Simulation summary

LaBi2FeO6 (R3); DFT (r2SCAN) (remark: doubtful); directional harmonic mean hole mass ⟨1/mh*⟩⁻¹ 2.024 m₀
Cd3SeTe2 (Imm2); DFT (PBE); directional harmonic mean hole mass ⟨1/mh*⟩⁻¹ 0.114 m₀
Mg4Zn3O7 (R-3m), +2.4% biaxial strain parallel to (0001); DFT (r2SCAN); directional harmonic mean hole mass ⟨1/mh*⟩⁻¹ 1.357 m₀; energy relative to the unstrained structure 12.48 meV atom⁻¹; direction-averaged in-plane stress σip (positive for tension) 8.476 GPa
sperrylite (PtAs2); DFT (PBEsol) (remark: doubtful: the gap is so narrow that the bands may be inverted); directional harmonic mean hole mass ⟨1/mh*⟩⁻¹ 0.188 m₀
In2ClI (Amm2), +1.5% [010] uniaxial strain, lateral dimensions fixed; rev-vdW-DF2; directional harmonic mean hole mass ⟨1/mh*⟩⁻¹ 0.330 m₀; energy relative to the unstrained structure 0.424 meV atom⁻¹; uniaxial stress (tension positive) 0.356 GPa
GaAlN2 (Cm); PBEsol+D3(BJ); directional harmonic mean hole mass ⟨1/mh*⟩⁻¹ 0.592 m₀
HfZrN2F2 (P-4m2); DFT (PBEsol); directional harmonic mean hole mass ⟨1/mh*⟩⁻¹ 1.465 m₀; Voigt–Reuss–Hill shear modulus 81.20 GPa; VRH-averaged elastic modulus E 217.2 GPa; C11 328.1 GPa; C12 237.0 GPa
Cs4Au6S5 (P31m), +4.5% biaxial strain parallel to (0001); DFT (r2SCAN); directional harmonic mean hole mass ⟨1/mh*⟩⁻¹ 2.388 m₀